Crystal  Symmetry  Case  Functional  Remark  Result
tetragonal SrTiO3  I4/mcm  Ag atom occupying a Ti lattice site (AgTi), spin state with total moment 0 μB for defect charge +1 and 1 μB for defect charge 0  HISS + one-dimensional multiphonon theory with HSE06 coupling  the same atoms are lower as another defect; one charge is never the lowest (negative U); the carrier changes its orbital on the way; depends on the cell's size; may include a distortion of the host itself; from an extrapolated curve; other routes probably dominate; such values missed their lab check badly, and real capture can be far faster  direct nonradiative multiphonon electron capture cross section at T = 300 K, initial charge state +1 5.2e-21 cm²
V_As defect in the vicinity of the interface between HfO2 and the Ga-terminated (001) surface of GaAs  -  7.6 Å from interface 1 toward the GaAs bulk, top cation-terminated (001) GaAs/HfO2 boundary, bonds to 4 Ga  DFT-HSE06  one site in one model; a metastable level; this method missed its lab check; includes rebonding  vertical charge transition level above the GaAs VBM (charge 0 → -1) 1.13 eV; reorganization energy in the final charge state, q = 0 → -1 0.60 eV; vertical charge transition level above the GaAs VBM (charge -1 → 0) 0.04 eV; reorganization energy in the final charge state, q = -1 → 0 0.49 eV; configuration coordinate displacement ΔQ for the 0/-1 transition 11.0 amu^½ Å
IrSi  Pnma  dissolved Mn, rich limits set by the pure elements or spontaneous vacancies, ignoring other compounds  optB86b-vdW on r²SCAN geometries  not checked against measurements  equilibrium interstitial diffusion activation energy Q in the Ir-rich limit, measured from its lowest-energy site 2.66 eV; equilibrium interstitial diffusion activation energy Q in the Si-rich limit, measured from its lowest-energy site 3.95 eV
amorphous In-Ga-Zn oxide (In:Ga:Zn = 1:2:1)  -  Zn atom (bonded to 4 O; 3.28 Å from the defect) at interstitial H (charge -1; as H on metal; nearest metals Ga at 1.6 Å, Ga at 2.7 Å, Zn at 2.7 Å, Zn at 3.0 Å and Zn at 3.3 Å)  DFT-r2SCAN  such values missed their lab check; a learned potential made the glass; usually not the lowest form at this charge  nuclear quadrupole coupling constant C_Q of ⁶⁷Zn 41.1 MHz; electric field gradient asymmetry parameter 0.25